DFT results

According to r2SCAN meta-GGA, Ni2C [P6_3/mmc, hexagonal] has an electronic density of states near the Fermi level (within about 0.4 eV) of 0.243 states/eV per atom. According to r2SCAN meta-GGA, BaSrNi2Zn2Si2Ge2 [P2, monoclinic] (2/2 superlattice) has an electronic density of states near the Fermi level (within about 0.4 eV) of 0.471 states/eV per atom. At the SCAN+rVV10 level, BaSrCu2Si4 [Amm2, orthorhombic] (1/1 superlattice) shows an electronic density of states near the Fermi level (within about 0.4 eV) of 0.359 states/eV per atom. At the HSE06 hybrid DFT level, ZnCoPd6 [P-3m1, trigonal] (2/2 superlattice) shows an electronic density of states near the Fermi level (within about 0.4 eV) of 0.603 states/eV per atom, a spin polarization near E_F of -52.01 % and a largest atomic spin magnetic moment of 2.423 μB. At the DFT (PBEsol) level, AmOCl [P4/nmm, tetragonal] (remark: doubtful) shows an electronic density of states near the Fermi level (within about 0.4 eV) of 1.446 states/eV per atom and a spin polarization near E_F of 100 %. At the r2SCAN+D3(BJ) level, SrAuSi [P-6m2, hexagonal] shows an electronic density of states near the Fermi level (within about 0.4 eV) of 0.496 states/eV per atom. At the DFT (PBEsol) level, NiPtCu6 [P4/nmm, tetragonal] (2/2 superlattice) shows an electronic density of states near the Fermi level (within about 0.4 eV) of 0.421 states/eV per atom. At the r2SCAN+D3(BJ)-ATM level, Ti2MgZnGa2 [P-3m1, trigonal] (2/2 superlattice) shows an electronic density of states near the Fermi level (within about 0.4 eV) of 0.503 states/eV per atom. At the DFT (PBEsol) level, MgCdTeSe [P4/mmm, tetragonal] (1/1 superlattice) shows an electronic density of states near the Fermi level (within about 0.4 eV) of 0.222 states/eV per atom. According to TM, Rh3Co [Pm-3m, cubic] has an electronic density of states near the Fermi level (within about 0.4 eV) of 1.319 states/eV per atom, a spin polarization near E_F of -8.53 % and a largest atomic spin magnetic moment of 1.942 μB. At the DFT (PBEsol) level, Hf3Zr3Ge2N [P-31m, trigonal] (2/2 superlattice) shows an electronic density of states near the Fermi level (within about 0.4 eV) of 0.787 states/eV per atom. At the DFT (PBEsol) level, MgZnSi [Pmmn, orthorhombic] (2/2 superlattice) shows an electronic density of states near the Fermi level (within about 0.4 eV) of 0.202 states/eV per atom, a Hill-averaged shear modulus G_H of 33.23 GPa, a VRH Young's modulus of 85.33 GPa, a Voigt-Reuss-Hill Poisson ratio ν_VRH of 0.284, a longitudinal sound velocity v_l (polycrystalline) of 5.614 km s⁻¹ and a v_t (polycrystal) of 3.083 km s⁻¹.